formula	method	interface energy [J m⁻²]
VSn₂ contact to Ge (100)	DFT (r2SCAN)	0.79